Relaxed structures from a DFT study of the reaction PHC(CH3)3* → PH* + H* + CH2C(CH3)2(g) (β-hydride elimination; the group's β H atom goes to a surface Ge atom that is two bonds from its site) at the two atoms of one dimer (Ge-PHC(CH3)3 and Ge-H) on otherwise clean Si(001)-2×1, with its top layer of Ge

They can include metastable forms and reference structures, such as a clean host or a free molecule. Learned potentials proposed many of the starting structures, and made any amorphous part.

A slab (Ge16H35PSi96), relaxed in r2SCAN+rVV10 with the first 64 atoms held:
148
Lattice="15.3748 0 0 0 15.3748 0 0 0 27.5" pbc="T T F"
H 1.922 0.789 6
H 5.766 0.789 6
H 9.609 0.789 6
H 13.453 0.789 6
H 1.922 3.055 6
H 5.766 3.055 6
H 9.609 3.055 6
H 13.453 3.055 6
H 1.922 4.633 6
H 5.766 4.633 6
H 9.609 4.633 6
H 13.453 4.633 6
H 1.922 6.899 6
H 5.766 6.899 6
H 9.609 6.899 6
H 13.453 6.899 6
H 1.922 8.476 6
H 5.766 8.476 6
H 9.609 8.476 6
H 13.453 8.476 6
H 1.922 10.742 6
H 5.766 10.742 6
H 9.609 10.742 6
H 13.453 10.742 6
H 1.922 12.32 6
H 5.766 12.32 6
H 9.609 12.32 6
H 13.453 12.32 6
H 1.922 14.586 6
H 5.766 14.586 6
H 9.609 14.586 6
H 13.453 14.586 6
Si 1.922 1.922 6.968
Si 5.766 1.922 6.968
Si 9.609 1.922 6.968
Si 13.453 1.922 6.968
Si 1.922 5.766 6.968
Si 5.766 5.766 6.968
Si 9.609 5.766 6.968
Si 13.453 5.766 6.968
Si 1.922 9.609 6.968
Si 5.766 9.609 6.968
Si 9.609 9.609 6.968
Si 13.453 9.609 6.968
Si 1.922 13.453 6.968
Si 5.766 13.453 6.968
Si 9.609 13.453 6.968
Si 13.453 13.453 6.968
Si 0 1.922 8.327
Si 3.844 1.922 8.327
Si 7.687 1.922 8.327
Si 11.531 1.922 8.327
Si 0 5.766 8.327
Si 3.844 5.766 8.327
Si 7.687 5.766 8.327
Si 11.531 5.766 8.327
Si 0 9.609 8.327
Si 3.844 9.609 8.327
Si 7.687 9.609 8.327
Si 11.531 9.609 8.327
Si 0 13.453 8.327
Si 3.844 13.453 8.327
Si 7.687 13.453 8.327
Si 11.531 13.453 8.327
Si 7.646 0 9.691
Si 11.538 0.003 9.692
Si 15.317 0 9.691
Si 3.868 3.842 9.677
Si 7.69 3.837 9.662
Si 11.581 3.84 9.679
Si 15.354 3.853 9.707
Si 3.867 7.688 9.673
Si 7.66 7.688 9.672
Si 11.556 7.687 9.67
Si 15.323 7.688 9.692
Si 3.872 11.531 9.684
Si 7.688 11.537 9.673
Si 11.579 11.535 9.68
Si 15.35 11.522 9.707
Si 3.858 15.373 9.697
Si 9.612 7.708 10.949
Si 1.89 -0.001 10.977
Si 5.789 3.781 11.047
Si 9.633 3.837 10.953
Si 1.938 3.87 11.009
Si 1.913 7.691 10.957
Si 1.935 11.511 11.003
Si 9.638 11.555 10.959
Si 9.588 15.37 10.987
Si 13.457 3.85 11.142
Si 5.761 7.689 11.085
Si 13.423 7.691 11.128
Si 13.454 11.521 11.143
Si 5.785 11.578 11.071
Si 5.75 15.359 11.128
Si 13.423 15.37 11.133
Si 9.671 5.77 12.242
Si 1.923 1.927 12.322
Si 9.615 1.933 12.31
Si 9.659 9.629 12.255
Si 1.922 13.448 12.327
Si 9.595 13.457 12.323
Si 5.781 5.7 12.388
Si 1.979 5.826 12.355
Si 1.965 9.56 12.351
Si 5.795 9.65 12.431
Si 5.782 1.912 12.51
Si 13.434 1.922 12.534
Si 13.381 5.782 12.539
Si 13.36 9.592 12.549
Si 5.808 13.449 12.539
Si 13.419 13.447 12.538
Si 7.765 5.735 13.616
Si 7.796 9.702 13.64
Si 0.06 1.792 13.816
Si 7.762 1.762 13.808
Si 11.442 2.029 13.82
Si 3.79 2.052 13.792
Si 3.864 5.626 13.77
Si 0.033 5.854 13.786
Si 0.022 9.523 13.789
Si 3.837 9.778 13.775
Si 3.796 13.33 13.792
Si 11.433 13.281 13.829
Si 7.803 13.493 13.822
Si 0.051 13.579 13.812
Si 11.371 5.7 13.853
Si 11.354 9.697 13.863
Ge 2.931 0.001 14.615
Ge 0.996 3.828 14.593
Ge 8.669 3.781 14.624
Ge 0.985 11.549 14.6
Ge 10.572 15.34 14.605
Ge 4.411 7.707 14.792
Ge 1.121 7.69 14.903
Ge 8.123 7.707 14.859
Ge 8.422 11.53 15.044
Ge 10.718 7.689 15.064
Ge 11.037 3.846 15.425
Ge 3.379 3.856 15.41
Ge 3.37 11.54 15.419
Ge 8.194 15.333 15.385
Ge 0.544 15.372 15.411
Ge 10.96 11.509 15.454
P 6.166 7.721 16.348
H 7.641 11.449 16.374
H 11.173 7.677 16.534
H 6.132 9.14 16.468

A slab (Ge16H37PSi96), relaxed in r2SCAN+rVV10 with the first 64 atoms held:
150
Lattice="15.3748 0 0 0 15.3748 0 0 0 27.5" pbc="T T F"
H 1.922 0.789 6
H 5.766 0.789 6
H 9.609 0.789 6
H 13.453 0.789 6
H 1.922 3.055 6
H 5.766 3.055 6
H 9.609 3.055 6
H 13.453 3.055 6
H 1.922 4.633 6
H 5.766 4.633 6
H 9.609 4.633 6
H 13.453 4.633 6
H 1.922 6.899 6
H 5.766 6.899 6
H 9.609 6.899 6
H 13.453 6.899 6
H 1.922 8.476 6
H 5.766 8.476 6
H 9.609 8.476 6
H 13.453 8.476 6
H 1.922 10.742 6
H 5.766 10.742 6
H 9.609 10.742 6
H 13.453 10.742 6
H 1.922 12.32 6
H 5.766 12.32 6
H 9.609 12.32 6
H 13.453 12.32 6
H 1.922 14.586 6
H 5.766 14.586 6
H 9.609 14.586 6
H 13.453 14.586 6
Si 1.922 1.922 6.968
Si 5.766 1.922 6.968
Si 9.609 1.922 6.968
Si 13.453 1.922 6.968
Si 1.922 5.766 6.968
Si 5.766 5.766 6.968
Si 9.609 5.766 6.968
Si 13.453 5.766 6.968
Si 1.922 9.609 6.968
Si 5.766 9.609 6.968
Si 9.609 9.609 6.968
Si 13.453 9.609 6.968
Si 1.922 13.453 6.968
Si 5.766 13.453 6.968
Si 9.609 13.453 6.968
Si 13.453 13.453 6.968
Si 0 1.922 8.327
Si 3.844 1.922 8.327
Si 7.687 1.922 8.327
Si 11.531 1.922 8.327
Si 0 5.766 8.327
Si 3.844 5.766 8.327
Si 7.687 5.766 8.327
Si 11.531 5.766 8.327
Si 0 9.609 8.327
Si 3.844 9.609 8.327
Si 7.687 9.609 8.327
Si 11.531 9.609 8.327
Si 0 13.453 8.327
Si 3.844 13.453 8.327
Si 7.687 13.453 8.327
Si 11.531 13.453 8.327
Si 3.858 0 9.689
Si 7.636 0.002 9.689
Si 11.543 0.003 9.686
Si 15.325 0.001 9.684
Si 3.865 3.844 9.687
Si 7.677 3.835 9.67
Si 11.581 3.835 9.674
Si 15.37 3.856 9.715
Si 3.861 7.687 9.681
Si 7.645 7.687 9.677
Si 11.555 7.687 9.665
Si 15.336 7.687 9.692
Si 0 11.518 9.715
Si 3.869 11.53 9.688
Si 7.672 11.537 9.668
Si 11.578 11.539 9.67
Si 9.635 3.829 10.947
Si 9.607 7.695 10.936
Si 9.631 11.547 10.938
Si 1.898 -0.001 10.967
Si 9.587 0.006 10.97
Si 1.948 3.891 11.043
Si 1.912 7.687 10.981
Si 1.952 11.483 11.044
Si 13.43 0.006 11.119
Si 5.779 3.807 11.07
Si 13.457 3.843 11.125
Si 5.75 7.689 11.105
Si 13.427 7.681 11.106
Si 13.455 11.531 11.116
Si 5.78 11.564 11.077
Si 5.741 15.37 11.131
Si 9.665 5.759 12.233
Si 9.633 9.624 12.237
Si 1.919 1.92 12.316
Si 9.606 1.928 12.317
Si 1.924 13.454 12.319
Si 9.572 13.457 12.28
Si 5.74 5.711 12.431
Si 2.002 5.846 12.415
Si 2.011 9.527 12.414
Si 5.758 9.656 12.442
Si 5.76 1.923 12.517
Si 13.447 1.922 12.529
Si 13.381 5.768 12.512
Si 13.399 9.602 12.497
Si 5.776 13.451 12.526
Si 13.463 13.456 12.51
Si 7.765 5.763 13.604
Si 7.778 9.65 13.63
Si 11.439 13.427 13.742
Si 0.068 1.788 13.811
Si 7.748 1.791 13.811
Si 3.768 2.042 13.805
Si 11.454 2.065 13.819
Si 11.38 5.694 13.821
Si 0.001 5.858 13.776
Si 0.009 9.51 13.775
Si 11.389 9.586 13.785
Si 3.778 13.318 13.806
Si 7.783 13.535 13.793
Si 0.072 13.584 13.814
Si 3.875 5.71 13.878
Si 3.888 9.643 13.876
Ge 10.526 0.05 14.631
Ge 0.972 3.839 14.585
Ge 8.658 3.815 14.619
Ge 0.976 11.53 14.585
Ge 2.917 15.364 14.626
Ge 8.166 7.7 14.903
Ge 0.936 7.682 15.025
Ge 8.304 11.537 14.985
Ge 10.793 11.527 15.035
Ge 10.718 7.654 15.055
Ge 4.378 7.669 15.21
Ge 0.525 -0.001 15.429
Ge 3.334 3.854 15.394
Ge 11.032 3.87 15.416
Ge 3.34 11.502 15.388
Ge 8.149 15.351 15.398
H 7.741 11.469 16.413
P 6.432 7.486 16.475
H 3.481 7.689 16.46
H 11.234 7.685 16.503
H 11.371 11.554 16.457
H 6.385 8.856 16.865

A slab (Ge16H35PSi96), relaxed in r2SCAN+rVV10 with the first 64 atoms held:
148
Lattice="15.3748 0 0 0 15.3748 0 0 0 27.5" pbc="T T F"
H 1.922 0.789 6
H 5.766 0.789 6
H 9.609 0.789 6
H 13.453 0.789 6
H 1.922 3.055 6
H 5.766 3.055 6
H 9.609 3.055 6
H 13.453 3.055 6
H 1.922 4.633 6
H 5.766 4.633 6
H 9.609 4.633 6
H 13.453 4.633 6
H 1.922 6.899 6
H 5.766 6.899 6
H 9.609 6.899 6
H 13.453 6.899 6
H 1.922 8.476 6
H 5.766 8.476 6
H 9.609 8.476 6
H 13.453 8.476 6
H 1.922 10.742 6
H 5.766 10.742 6
H 9.609 10.742 6
H 13.453 10.742 6
H 1.922 12.32 6
H 5.766 12.32 6
H 9.609 12.32 6
H 13.453 12.32 6
H 1.922 14.586 6
H 5.766 14.586 6
H 9.609 14.586 6
H 13.453 14.586 6
Si 1.922 1.922 6.968
Si 5.766 1.922 6.968
Si 9.609 1.922 6.968
Si 13.453 1.922 6.968
Si 1.922 5.766 6.968
Si 5.766 5.766 6.968
Si 9.609 5.766 6.968
Si 13.453 5.766 6.968
Si 1.922 9.609 6.968
Si 5.766 9.609 6.968
Si 9.609 9.609 6.968
Si 13.453 9.609 6.968
Si 1.922 13.453 6.968
Si 5.766 13.453 6.968
Si 9.609 13.453 6.968
Si 13.453 13.453 6.968
Si 0 1.922 8.327
Si 3.844 1.922 8.327
Si 7.687 1.922 8.327
Si 11.531 1.922 8.327
Si 0 5.766 8.327
Si 3.844 5.766 8.327
Si 7.687 5.766 8.327
Si 11.531 5.766 8.327
Si 0 9.609 8.327
Si 3.844 9.609 8.327
Si 7.687 9.609 8.327
Si 11.531 9.609 8.327
Si 0 13.453 8.327
Si 3.844 13.453 8.327
Si 7.687 13.453 8.327
Si 11.531 13.453 8.327
Si 3.857 0 9.685
Si 7.641 0.001 9.686
Si 11.545 0.003 9.688
Si 15.326 0.001 9.685
Si 3.865 3.839 9.674
Si 7.687 3.835 9.665
Si 11.588 3.843 9.691
Si 15.353 3.852 9.707
Si 3.851 7.687 9.678
Si 7.646 7.688 9.675
Si 11.559 7.687 9.679
Si 15.328 7.686 9.694
Si 3.869 11.534 9.676
Si 7.685 11.538 9.668
Si 11.585 11.531 9.689
Si 15.356 11.522 9.704
Si 9.603 7.696 10.945
Si 1.9 0.001 10.968
Si 9.59 0.005 10.973
Si 5.784 3.79 11.044
Si 9.633 3.842 10.959
Si 1.936 3.87 11
Si 1.903 7.687 10.98
Si 1.937 11.506 10.998
Si 9.635 11.541 10.961
Si 13.433 0.007 11.124
Si 5.744 7.686 11.089
Si 13.432 7.677 11.137
Si 5.784 11.578 11.057
Si 5.743 15.37 11.117
Si 13.466 3.867 11.164
Si 13.465 11.504 11.155
Si 1.92 1.924 12.306
Si 9.608 1.93 12.314
Si 9.65 5.771 12.258
Si 9.623 9.616 12.268
Si 1.924 13.451 12.304
Si 9.572 13.457 12.299
Si 5.741 5.697 12.396
Si 1.953 5.8 12.356
Si 1.953 9.576 12.353
Si 5.75 9.661 12.412
Si 5.762 1.918 12.503
Si 13.452 1.924 12.538
Si 5.774 13.458 12.512
Si 13.475 13.452 12.515
Si 13.415 5.796 12.591
Si 13.438 9.568 12.574
Si 7.729 5.749 13.619
Si 7.738 9.649 13.637
Si 0.081 1.796 13.811
Si 7.744 1.781 13.799
Si 3.775 2.055 13.79
Si 11.451 2.058 13.818
Si 3.826 5.62 13.76
Si 0.084 5.898 13.849
Si 11.383 9.555 13.826
Si 3.823 9.764 13.76
Si 3.78 13.326 13.785
Si 11.459 13.416 13.758
Si 7.768 13.546 13.792
Si 0.088 13.574 13.81
Si 11.359 5.709 13.858
Si 0.091 9.464 13.855
Ge 2.925 0.001 14.603
Ge 10.531 0.037 14.629
Ge 0.98 3.84 14.613
Ge 8.646 3.8 14.622
Ge 0.978 11.527 14.613
Ge 4.157 7.69 14.866
Ge 7.99 7.692 14.935
Ge 8.258 11.543 14.984
Ge 10.761 11.52 15.029
Ge 10.622 7.648 15.113
Ge 1.026 7.676 15.25
Ge 0.546 -0.001 15.415
Ge 3.368 3.853 15.402
Ge 11.014 3.859 15.424
Ge 3.367 11.53 15.399
Ge 8.148 15.354 15.399
P 6.021 7.628 16.402
H 7.699 11.476 16.413
H 11.141 7.678 16.561
H 6.001 9.039 16.601

A slab (Ge16H35PSi96), relaxed in r2SCAN+rVV10 with the first 64 atoms held:
148
Lattice="15.3748 0 0 0 15.3748 0 0 0 27.5" pbc="T T F"
H 1.922 0.789 6
H 5.766 0.789 6
H 9.609 0.789 6
H 13.453 0.789 6
H 1.922 3.055 6
H 5.766 3.055 6
H 9.609 3.055 6
H 13.453 3.055 6
H 1.922 4.633 6
H 5.766 4.633 6
H 9.609 4.633 6
H 13.453 4.633 6
H 1.922 6.899 6
H 5.766 6.899 6
H 9.609 6.899 6
H 13.453 6.899 6
H 1.922 8.476 6
H 5.766 8.476 6
H 9.609 8.476 6
H 13.453 8.476 6
H 1.922 10.742 6
H 5.766 10.742 6
H 9.609 10.742 6
H 13.453 10.742 6
H 1.922 12.32 6
H 5.766 12.32 6
H 9.609 12.32 6
H 13.453 12.32 6
H 1.922 14.586 6
H 5.766 14.586 6
H 9.609 14.586 6
H 13.453 14.586 6
Si 1.922 1.922 6.968
Si 5.766 1.922 6.968
Si 9.609 1.922 6.968
Si 13.453 1.922 6.968
Si 1.922 5.766 6.968
Si 5.766 5.766 6.968
Si 9.609 5.766 6.968
Si 13.453 5.766 6.968
Si 1.922 9.609 6.968
Si 5.766 9.609 6.968
Si 9.609 9.609 6.968
Si 13.453 9.609 6.968
Si 1.922 13.453 6.968
Si 5.766 13.453 6.968
Si 9.609 13.453 6.968
Si 13.453 13.453 6.968
Si 0 1.922 8.327
Si 3.844 1.922 8.327
Si 7.687 1.922 8.327
Si 11.531 1.922 8.327
Si 0 5.766 8.327
Si 3.844 5.766 8.327
Si 7.687 5.766 8.327
Si 11.531 5.766 8.327
Si 0 9.609 8.327
Si 3.844 9.609 8.327
Si 7.687 9.609 8.327
Si 11.531 9.609 8.327
Si 0 13.453 8.327
Si 3.844 13.453 8.327
Si 7.687 13.453 8.327
Si 11.531 13.453 8.327
Si 3.864 0.001 9.693
Si 7.647 0.001 9.693
Si 11.539 0.004 9.689
Si 15.323 -0.001 9.685
Si 3.88 3.838 9.669
Si 7.675 3.845 9.675
Si 11.59 3.843 9.68
Si 15.36 3.842 9.678
Si 3.852 7.693 9.675
Si 7.659 7.685 9.687
Si 11.557 7.687 9.682
Si 15.326 7.689 9.683
Si 3.89 11.533 9.685
Si 7.672 11.532 9.686
Si 11.567 11.526 9.695
Si 15.352 11.531 9.687
Si 1.941 3.839 10.96
Si 9.632 3.82 10.954
Si 1.903 7.693 10.964
Si 9.609 7.699 10.982
Si 1.94 11.535 10.963
Si 9.612 11.532 10.987
Si 1.898 15.373 10.965
Si 9.591 15.363 10.989
Si 5.775 3.821 11.083
Si 13.485 3.836 11.116
Si 5.745 7.713 11.089
Si 13.438 7.696 11.123
Si 13.468 11.532 11.125
Si 5.786 11.552 11.119
Si 5.753 15.368 11.133
Si 13.427 15.366 11.118
Si 1.917 1.922 12.301
Si 9.602 1.923 12.316
Si 9.798 5.74 12.259
Si 1.939 5.764 12.288
Si 1.911 9.613 12.303
Si 9.622 9.606 12.329
Si 1.919 13.453 12.306
Si 9.594 13.451 12.329
Si 5.691 5.765 12.423
Si 5.758 1.93 12.519
Si 13.446 1.914 12.509
Si 13.492 5.761 12.499
Si 5.742 9.62 12.506
Si 13.423 9.616 12.527
Si 5.795 13.457 12.549
Si 13.426 13.451 12.524
Si 7.778 5.8 13.502
Si 0.065 1.784 13.794
Si 7.751 1.803 13.802
Si 11.457 2.025 13.791
Si 3.764 2.05 13.791
Si 3.769 5.639 13.802
Si 11.536 5.634 13.813
Si 0.102 5.888 13.782
Si 0.057 9.482 13.788
Si 7.738 9.738 13.773
Si 11.43 9.742 13.818
Si 3.76 9.759 13.795
Si 3.777 13.325 13.791
Si 11.442 13.282 13.821
Si 7.801 13.532 13.824
Si 0.059 13.575 13.787
Ge 0.937 3.831 14.605
Ge 2.912 7.704 14.597
Ge 0.921 11.53 14.605
Ge 10.58 15.346 14.597
Ge 2.906 15.37 14.602
Ge 8.689 3.824 14.748
Ge 8.542 7.715 14.789
Ge 11.031 7.669 14.946
Ge 8.462 11.597 15.103
Ge 8.207 0.004 15.405
Ge 3.325 3.836 15.412
Ge 11.125 3.837 15.42
Ge 0.531 7.684 15.397
Ge 3.307 11.544 15.414
Ge 0.523 15.365 15.402
Ge 11.011 11.514 15.462
H 6.282 5.764 15.73
P 7.701 5.751 15.906
H 7.705 11.553 16.445
H 11.342 7.649 16.452

A slab (Ge16H37PSi96), relaxed in r2SCAN+rVV10 with the first 64 atoms held:
150
Lattice="15.3748 0 0 0 15.3748 0 0 0 27.5" pbc="T T F"
H 1.922 0.789 6
H 5.766 0.789 6
H 9.609 0.789 6
H 13.453 0.789 6
H 1.922 3.055 6
H 5.766 3.055 6
H 9.609 3.055 6
H 13.453 3.055 6
H 1.922 4.633 6
H 5.766 4.633 6
H 9.609 4.633 6
H 13.453 4.633 6
H 1.922 6.899 6
H 5.766 6.899 6
H 9.609 6.899 6
H 13.453 6.899 6
H 1.922 8.476 6
H 5.766 8.476 6
H 9.609 8.476 6
H 13.453 8.476 6
H 1.922 10.742 6
H 5.766 10.742 6
H 9.609 10.742 6
H 13.453 10.742 6
H 1.922 12.32 6
H 5.766 12.32 6
H 9.609 12.32 6
H 13.453 12.32 6
H 1.922 14.586 6
H 5.766 14.586 6
H 9.609 14.586 6
H 13.453 14.586 6
Si 1.922 1.922 6.968
Si 5.766 1.922 6.968
Si 9.609 1.922 6.968
Si 13.453 1.922 6.968
Si 1.922 5.766 6.968
Si 5.766 5.766 6.968
Si 9.609 5.766 6.968
Si 13.453 5.766 6.968
Si 1.922 9.609 6.968
Si 5.766 9.609 6.968
Si 9.609 9.609 6.968
Si 13.453 9.609 6.968
Si 1.922 13.453 6.968
Si 5.766 13.453 6.968
Si 9.609 13.453 6.968
Si 13.453 13.453 6.968
Si 0 1.922 8.327
Si 3.844 1.922 8.327
Si 7.687 1.922 8.327
Si 11.531 1.922 8.327
Si 0 5.766 8.327
Si 3.844 5.766 8.327
Si 7.687 5.766 8.327
Si 11.531 5.766 8.327
Si 0 9.609 8.327
Si 3.844 9.609 8.327
Si 7.687 9.609 8.327
Si 11.531 9.609 8.327
Si 0 13.453 8.327
Si 3.844 13.453 8.327
Si 7.687 13.453 8.327
Si 11.531 13.453 8.327
Si 3.868 0.003 9.698
Si 7.639 0.003 9.697
Si 11.522 0.008 9.699
Si 15.322 0.001 9.685
Si 3.887 3.834 9.673
Si 7.672 3.837 9.672
Si 11.601 3.827 9.663
Si 15.365 3.841 9.686
Si 3.86 7.695 9.677
Si 7.651 7.692 9.677
Si 11.575 7.704 9.659
Si 15.338 7.69 9.68
Si 3.892 11.529 9.693
Si 7.663 11.529 9.689
Si 11.546 11.522 9.706
Si 15.344 11.53 9.693
Si 9.651 3.799 10.911
Si 9.627 7.734 10.915
Si 1.898 -0.001 10.964
Si 9.57 0.023 11.014
Si 1.949 3.842 10.966
Si 1.909 7.688 10.966
Si 1.934 11.532 10.965
Si 9.59 11.503 11.011
Si 13.419 0.004 11.116
Si 5.777 3.817 11.095
Si 13.478 3.84 11.117
Si 5.746 7.709 11.099
Si 13.446 7.696 11.108
Si 5.788 11.53 11.14
Si 13.448 11.524 11.134
Si 5.755 0.008 11.151
Si 9.74 5.766 12.098
Si 1.911 1.92 12.302
Si 1.953 5.765 12.303
Si 1.909 9.61 12.301
Si 1.912 13.453 12.303
Si 9.553 13.452 12.306
Si 9.53 1.961 12.364
Si 5.751 5.762 12.424
Si 9.556 9.569 12.36
Si 13.446 1.922 12.523
Si 13.494 5.77 12.492
Si 5.767 9.599 12.547
Si 13.432 9.6 12.536
Si 5.772 13.454 12.541
Si 13.445 13.46 12.516
Si 5.781 1.937 12.562
Si 7.869 5.755 13.401
Si 11.465 5.769 13.687
Si 0.068 1.791 13.803
Si 11.429 1.98 13.79
Si 3.76 2.053 13.793
Si 3.81 5.638 13.796
Si 0.1 5.894 13.785
Si 0.063 9.471 13.799
Si 11.407 9.59 13.798
Si 3.757 9.744 13.79
Si 3.762 13.325 13.795
Si 11.425 13.417 13.765
Si 7.769 13.529 13.828
Si 0.064 13.581 13.798
Si 7.741 1.925 13.939
Si 7.733 9.528 13.899
Ge 2.903 0.001 14.608
Ge 0.943 3.842 14.605
Ge 2.924 7.684 14.6
Ge 0.922 11.526 14.605
Ge 10.456 0.01 14.672
Ge 10.804 3.921 15.023
Ge 8.313 4.077 15.001
Ge 8.344 7.42 15.008
Ge 10.833 7.627 15.022
Ge 8.303 11.543 15.064
Ge 10.797 11.516 15.063
Ge 8.099 0.001 15.427
Ge 3.328 3.844 15.407
Ge 0.541 7.677 15.408
Ge 3.304 11.533 15.409
Ge 0.52 15.371 15.412
H 6.34 5.755 16.25
H 11.398 3.953 16.438
H 11.404 7.559 16.446
H 7.802 11.576 16.516
H 11.392 11.555 16.477
P 7.698 5.755 16.697

A slab (Ge16H35PSi96), relaxed in r2SCAN+rVV10 with the first 64 atoms held:
148
Lattice="15.3748 0 0 0 15.3748 0 0 0 27.5" pbc="T T F"
H 1.922 0.789 6
H 5.766 0.789 6
H 9.609 0.789 6
H 13.453 0.789 6
H 1.922 3.055 6
H 5.766 3.055 6
H 9.609 3.055 6
H 13.453 3.055 6
H 1.922 4.633 6
H 5.766 4.633 6
H 9.609 4.633 6
H 13.453 4.633 6
H 1.922 6.899 6
H 5.766 6.899 6
H 9.609 6.899 6
H 13.453 6.899 6
H 1.922 8.476 6
H 5.766 8.476 6
H 9.609 8.476 6
H 13.453 8.476 6
H 1.922 10.742 6
H 5.766 10.742 6
H 9.609 10.742 6
H 13.453 10.742 6
H 1.922 12.32 6
H 5.766 12.32 6
H 9.609 12.32 6
H 13.453 12.32 6
H 1.922 14.586 6
H 5.766 14.586 6
H 9.609 14.586 6
H 13.453 14.586 6
Si 1.922 1.922 6.968
Si 5.766 1.922 6.968
Si 9.609 1.922 6.968
Si 13.453 1.922 6.968
Si 1.922 5.766 6.968
Si 5.766 5.766 6.968
Si 9.609 5.766 6.968
Si 13.453 5.766 6.968
Si 1.922 9.609 6.968
Si 5.766 9.609 6.968
Si 9.609 9.609 6.968
Si 13.453 9.609 6.968
Si 1.922 13.453 6.968
Si 5.766 13.453 6.968
Si 9.609 13.453 6.968
Si 13.453 13.453 6.968
Si 0 1.922 8.327
Si 3.844 1.922 8.327
Si 7.687 1.922 8.327
Si 11.531 1.922 8.327
Si 0 5.766 8.327
Si 3.844 5.766 8.327
Si 7.687 5.766 8.327
Si 11.531 5.766 8.327
Si 0 9.609 8.327
Si 3.844 9.609 8.327
Si 7.687 9.609 8.327
Si 11.531 9.609 8.327
Si 0 13.453 8.327
Si 3.844 13.453 8.327
Si 7.687 13.453 8.327
Si 11.531 13.453 8.327
Si 3.867 0.004 9.695
Si 7.641 0.004 9.697
Si 11.519 0.009 9.702
Si 15.323 0.001 9.683
Si 3.888 3.834 9.672
Si 7.674 3.837 9.674
Si 11.6 3.826 9.664
Si 15.367 3.841 9.684
Si 3.857 7.695 9.674
Si 7.65 7.693 9.677
Si 11.574 7.704 9.66
Si 15.339 7.69 9.679
Si 3.892 11.528 9.693
Si 7.665 11.53 9.691
Si 11.545 11.523 9.707
Si 15.345 11.53 9.692
Si 9.652 3.792 10.919
Si 9.627 7.737 10.919
Si 1.899 -0.001 10.963
Si 9.569 0.024 11.023
Si 1.95 3.842 10.966
Si 1.909 7.688 10.965
Si 1.934 11.532 10.965
Si 9.591 11.51 11.017
Si 5.753 0.008 11.147
Si 13.421 0.002 11.113
Si 5.777 3.816 11.094
Si 13.481 3.838 11.113
Si 5.742 7.711 11.093
Si 13.448 7.695 11.105
Si 5.788 11.53 11.14
Si 13.45 11.524 11.131
Si 9.736 5.762 12.099
Si 1.914 1.92 12.301
Si 1.952 5.765 12.302
Si 1.909 9.609 12.301
Si 1.914 13.454 12.302
Si 9.549 13.452 12.323
Si 9.528 1.963 12.386
Si 5.744 5.765 12.417
Si 9.552 9.578 12.366
Si 13.458 1.92 12.517
Si 13.499 5.768 12.487
Si 5.763 9.596 12.543
Si 13.438 9.599 12.53
Si 5.77 13.457 12.539
Si 13.452 13.458 12.512
Si 5.779 1.935 12.561
Si 7.859 5.762 13.394
Si 11.475 5.766 13.683
Si 0.072 1.787 13.803
Si 11.454 1.971 13.794
Si 3.761 2.053 13.793
Si 3.808 5.639 13.793
Si 0.101 5.891 13.784
Si 0.065 9.468 13.8
Si 11.419 9.585 13.794
Si 3.756 9.744 13.79
Si 3.762 13.327 13.794
Si 11.442 13.413 13.769
Si 7.757 13.545 13.832
Si 0.067 13.579 13.797
Si 7.729 1.91 13.946
Si 7.724 9.523 13.9
Ge 2.903 0.002 14.61
Ge 0.945 3.839 14.605
Ge 2.923 7.685 14.601
Ge 0.923 11.523 14.605
Ge 10.484 0.007 14.678
Ge 10.776 3.912 14.991
Ge 8.272 4.076 14.995
Ge 8.346 7.417 15.007
Ge 10.835 7.623 15.016
Ge 10.78 11.513 15.045
Ge 8.271 11.547 15.06
Ge 8.113 0 15.441
Ge 3.329 3.846 15.405
Ge 0.539 7.674 15.41
Ge 3.305 11.534 15.407
Ge 0.518 15.369 15.414
H 6.332 5.776 16.266
H 11.404 7.56 16.441
H 7.781 11.574 16.514
P 7.695 5.757 16.698
